Computed values

compound  symmetry  method  volume [Å³/atom]
HfZrMo₂O₁₀  P-1, #2  CHGNet 0.3.0+D3(BJ) (machine-learned potential)  16.1
CdHg₃Te₄  I-42m, #121  PET-MAD-S 1.6 (machine-learned potential)  35.5
La₂SeSTe₄  Amm2, #38  r2SCAN+D3(BJ)  29.2
Cd₆S₅Se  C222, #21  r2SCAN+D3(BJ)-ATM  25.6
Ni₁₀AlIn₅  Immm, #71  PBEsol  13.4
Zr₆GaBi₂  P-62m, #189  PET-OMAD-S (machine-learned potential)  22.1
ScInGaAlO6  R3  r2SCAN  10.3
Mg₂In₂La₂PtLi  P1, #1  r2SCAN  23.9